Task: estimate the HSE result for Mg4Te3S (space group Cm, monoclinic).
Answer: K0 41 GPa

Q: What does GGA-PBEsol give for Mo2RuNi (space group I4/mmm, tetragonal)?
A: The K0 is 286 GPa.

Q: What does PET-OMat-S (machine-learned potential) give for Sr2Ga3 (space group Fdd2, orthorhombic)?
A: The K0 is 38 GPa.

Q: What does GGA-PBEsol give for Ni4Cu3Zn (space group I4/mmm)?
A: The K0 is 192 GPa.

Task: estimate the PET-OMat-S (machine-learned potential) result for HfZrCN (space group P3m1, trigonal).
Answer: K0 233 GPa

Q: What does MACE-MPA-0 (machine-learned potential) give for Nb2Sn (space group I4/mmm, tetragonal)?
A: The K0 is 163 GPa.

Task: estimate the r²SCAN result for WMo4Ni (space group P-1, triclinic).
Answer: K0 262 GPa

Q: What does PET-OMat-S (machine-learned potential) give for Na2SnI3Cl (space group Amm2, orthorhombic)?
A: The K0 is 11 GPa.

Task: estimate the MACE-MPA-0 (machine-learned potential) result for Co2CuAgAl4 (space group C222, orthorhombic).
Answer: K0 147 GPa

Q: What does rVV10 give for H3CdSI3 (space group P1)?
A: The K0 is 11 GPa.

Q: What does r²SCAN give for Mg3Hf2TiPd6 (space group Cmmm, orthorhombic)?
A: The K0 is 104 GPa.

Q: What does EAM (force field) give for Ta4FeCo (space group I422, tetragonal)?
A: The K0 is 156 GPa.

Q: What does GGA-PBEsol give for Ag3InSn2 (space group Cmcm)?
A: The K0 is 67 GPa.

Task: estimate the GGA-PBEsol result for Sr5CaZn6 (space group Cmmm, orthorhombic).
Answer: K0 30 GPa

Task: estimate the rVV10 result for Mo2Br7Cl (space group Cm, monoclinic).
Answer: K0 23 GPa

Q: What does r²SCAN+D3(BJ) give for HfZr2S2Te3Se (space group Cm)?
A: The K0 is 26 GPa.